Computed values

monoclinic CoNi3Ag2 (space group P2/m), on the lattice of CoNi3Cu2 | EAM (force field) (remark: without LO-TO splitting) | ω_max(Γ) 353 cm^-1
trigonal Fe2Co3Sn (space group P-3m1) | r2SCAN (remark: without LO-TO splitting) | ω_max(Γ) 284 cm^-1
orthorhombic Si2CSn (space group Fmm2), +3% biaxial strain in the (010) plane | BEEF-vdW (remark: without LO-TO splitting) | ω_max(Γ) 647 cm^-1
tetragonal Sr2MnO4 (space group I4/mmm), +1.2% biaxial strain in the (100) plane | SevenNet-l3i5 (machine-learned potential) (remark: not the ground state; without LO-TO splitting) | ω_max(Γ) 469 cm^-1
Cr3Ge (space group Pm-3m) | SevenNet-0 (machine-learned potential) (remark: without LO-TO splitting) | ω_max(Γ) 233 cm^-1
monoclinic Na4H2O2BrCl (space group Pm) | HSE06 (remark: without LO-TO splitting) | ω_max(Γ) 3827 cm^-1
tetragonal Cu2MgGeSe4 (space group I-42m) | r2SCAN (remark: without LO-TO splitting) | ω_max(Γ) 290 cm^-1
trigonal SnGeSi (space group P3m1), +2% biaxial strain in the (0001) plane, other dimensions held | HSE06 (remark: without LO-TO splitting) | ω_max(Γ) 451 cm^-1